## Zr3NbC2N2 (R-3m)
DFT-r2SCAN results
density of states within about 0.2 eV of the Fermi level: 0.307 states/eV per atom

## ordered Hf₀.₅Ti₀.₅As₀.₅P₀.₅ (P3̄m1)
DFT-PBEsol results
lowest optical phonon at the zone centre (negative if imaginary): 103.4 cm⁻¹

## In₂Al₅P₅As₂ (R3m), neutral native P interstitial, 42-atom cell
DFT-r2SCAN results
calculated widest gap near the Fermi level: 0.608 eV
calculated gap between filled and empty levels: 0.000 eV

## Bi₃PS₃ (P2₁/m), (010) facet, 6.1 Å film
DFT (LDA) results
remark: doubtful: it includes the strain energy of another functional's geometry
surface energy: 0.79 J/m2

## BaHOBr (Pnma), (010) facet, 6.5 Å film
PBEsol+D3 results
electron affinity: 1.62 eV

## InGa₆P₅As₂ (R3m), neutral vacant Ga site (site 3 of 6), 42-atom cell, from the pure elements
DFT-PBEsol results
remark: doubtful
defect formation energy: 1.70 eV

## NaBeSb (P63/mmc), Si substituting for Sb, 1 in 8
DFT-r2SCAN results
remark: doubtful
substitution energy: 1.76 eV

## Co₄PdNi (Amm2), (110) facet, 5.4 Å film
DFT-HSE06 results
work function: 4.29 eV